Calculated properties

CaRuSi$_3$ (space group I4mm, no. 107) by r2SCAN → plasma frequency 4.52 eV, √⟨v_F²⟩ 5.93 ×10⁵ m/s, ρλ 14.9 ×10⁻¹⁶ Ω m², ω$_p$,min 3.96 eV, maximum plasma frequency 4.77 eV, resistivity × MFP along the best axis 13.4 ×10⁻¹⁶ Ω m²
TbMn$_6$Sn$_6$ (space group P6/mmm, no. 191) by r2SCAN → plasma frequency 3.70 eV, √⟨v_F²⟩ 4.11 ×10⁵ m/s, ρλ 17.6 ×10⁻¹⁶ Ω m², ω$_p$,min 3.24 eV, maximum plasma frequency 3.91 eV, resistivity × MFP along the best axis 15.1 ×10⁻¹⁶ Ω m²
La4CTe2S (space group P2/m) by r²SCAN+rVV10 → plasma frequency 2.38 eV, √⟨v_F²⟩ 3.98 ×10⁵ m/s, ρλ 37.8 ×10⁻¹⁶ Ω m², ω$_p$,min 1.64 eV, maximum plasma frequency 2.89 eV, resistivity × MFP along the best axis 25.5 ×10⁻¹⁶ Ω m²
LaIrPdSn$_2$ (space group P4/nmm, no. 129) by r2SCAN → plasma frequency 4.30 eV, √⟨v_F²⟩ 5.35 ×10⁵ m/s, ρλ 14.7 ×10⁻¹⁶ Ω m², ω$_p$,min 2.76 eV, maximum plasma frequency 4.89 eV, resistivity × MFP along the best axis 11.5 ×10⁻¹⁶ Ω m²